Crystal	System	Method	Remark	In 3d5/2 binding energy (referenced to the vacuum level of the adsorbate-free surface, calibrated to one measured line) [eV]
fluorinated bixbyite In2O3(111), with 3.4 bridging F per nm²	surface In atom (bonded to 5 O, and to 2 O of the adsorbate; 1.5 Å below the adsorbate-free surface's top heavy atom) beside reacted hexafluoroacetylacetone (enol) (split into C5HF6O2 (on In) and H (on O)), coverage 0.56 per nm²	PBEsol ΔSCF on r²SCAN+rVV10 geometries	its lab check passed, but had no case like this; its calibration, in a metal, may not carry over; other products may be lower	450.39